Pt2CuGa (space group P4/mmm, #123), point defect Au_Pt, 25% Au | r2SCAN meta-GGA | density of electronic states g(E) within roughly 0.4 eV on either side of the Fermi level 0.244 states/eV per atom
La2RhPdGe4 (space group Pm, #6), point defect V_La^0 (next to 10 Ge, 4 Pd and 1 Rh), 32-atom cell | r2SCAN meta-GGA | density of electronic states g(E) within roughly 0.4 eV on either side of the Fermi level 0.482 states/eV per atom
Ca2Rh4InSb3 (space group C222, #21) | N12 | density of electronic states g(E) within roughly 0.4 eV on either side of the Fermi level 0.609 states/eV per atom
YZr11Ti12Ir12 (space group Cm, #8) | r2SCAN meta-GGA | density of electronic states g(E) within roughly 0.4 eV on either side of the Fermi level 0.723 states/eV per atom
Sc4PdAu2Ga (space group R-3m, #166), point defect Pd_Au^0, 32-atom cell | DFT (PBEsol) | density of electronic states g(E) within roughly 0.4 eV on either side of the Fermi level 0.740 states/eV per atom
ordered Hf0.5Zr0.5NbN2 (space group P3m1, #156), point defect W_Nb (site 1 of 2), 1 in 8 | r2SCAN meta-GGA | density of electronic states g(E) within roughly 0.4 eV on either side of the Fermi level 0.246 states/eV per atom
Mo2Ru3Co3 (space group P-6m2, #187), point defect V_Mo^0 (site 1 of 2), 24-atom cell | HSE06 hybrid DFT | density of electronic states g(E) within roughly 0.4 eV on either side of the Fermi level 0.524 states/eV per atom | spin polarization P close to the Fermi level -11.67 % | total magnetic moment per cell 16.81 μ_B | largest local spin magnetic moment μ_spin 2.062 μ_B
RuRh3 (space group I4/mmm, #139) | r2SCAN meta-GGA | density of electronic states g(E) within roughly 0.4 eV on either side of the Fermi level 1.175 states/eV per atom